Simulation summary

Task: estimate the MACE-MPA-0 (machine-learned potential) result for MgRb2CsBr5 in Immm, no. 71.
Answer: incompressibility 13 GPa

Task: estimate the PBEsol result for AlV2Ti3 in Cmmm, no. 65.
Answer: incompressibility 136 GPa

Task: estimate the PBEsol result for Co2Cs4Se3SF2 in Cm, no. 8.
Answer: incompressibility 51 GPa

Q: What does MACE-MPA-0 (machine-learned potential) give for V3CrFe10 in Amm2?
A: The incompressibility is 174 GPa.

Task: estimate the r²SCAN result for In2CdSiAs4 in I-42m, no. 121.
Answer: incompressibility 63 GPa

Q: What does PBEsol give for IrCu3 in P4/nmm?
A: The incompressibility is 201 GPa.

Q: What does PBEsol give for SrAsH in P2_1/m, no. 11?
A: The incompressibility is 37 GPa.

Q: What does PET-OMat-S (machine-learned potential) give for Al3Zn in C2/m, no. 12?
A: The incompressibility is 74 GPa.

Q: What does PBEsol give for ZnAg6Ca2 in P-3m1, no. 164?
A: The incompressibility is 74 GPa.

Q: What does PET-OMat-S (machine-learned potential) give for CaLa2CBi in P4/mmm, no. 123?
A: The incompressibility is 52 GPa.

Q: What does MACE-MPA-0 (machine-learned potential) give for AlBi2ScO6 in P2_1/c, no. 14?
A: The incompressibility is 164 GPa.

Q: What does PET-MAD-S 1.6 (machine-learned potential) give for La2Au2Cu3Pt in Cm?
A: The incompressibility is 87 GPa.

Q: What does PET-OMat-S (machine-learned potential) give for SnCoRhTi in F-43m, no. 216 (remark: not the ground state)?
A: The incompressibility is 169 GPa.

Task: estimate the SevenNet-0 (machine-learned potential) result for CaAlSi in I41md.
Answer: incompressibility 52 GPa

Q: What does PET-OMat-S+D3(BJ) (machine-learned potential) give for Ti3Si4C7 in R3m?
A: The incompressibility is 187 GPa.

Q: What does PET-OMAD-S (machine-learned potential) give for Mg2Ag3In in P-3m1?
A: The incompressibility is 73 GPa.

Q: What does PET-MAD-S 1.6 (machine-learned potential) give for Pd3NbZr4 in P4/mmm, no. 123?
A: The incompressibility is 112 GPa.

Task: estimate the MACE-MPA-0 (machine-learned potential) result for MnCa2O4 in Pbam, no. 55.
Answer: incompressibility 125 GPa

Q: What does PBEsol give for AgIr2Mg6 in P-3m1, no. 164?
A: The incompressibility is 86 GPa.

Q: What does HSE06 give for RuC2 in Pmmn, no. 59?
A: The incompressibility is 248 GPa.

Task: estimate the MACE-MPA-0 (machine-learned potential) result for PdTiZr in I4mm, no. 107.
Answer: incompressibility 122 GPa

Task: estimate the PBEsol result for NiAu3As8 in R-3.
Answer: incompressibility 113 GPa

Q: What does PET-MAD-S 1.6 (machine-learned potential) give for Ti4C2SnPb in P2/m?
A: The incompressibility is 116 GPa.

Task: estimate the PET-OMat-S (machine-learned potential) result for Mo2Hf2C3 in C2/m, no. 12.
Answer: incompressibility 218 GPa